We ran DFT (r2SCAN) on H_i in Nb9Ni11Sn11 in C2 and found that its interstitial hydrogen binding energy is -0.68 eV, its ΔV_rel(H_i) is 2.7 Å^3 and its net cell magnetic moment change ΔM for one added H atom is 0.00 μB.

When Ge6PtY2 in Cmce is calculated with DFT (r2SCAN), the elastic shear modulus is 66 GPa and the elastic modulus is 162 GPa.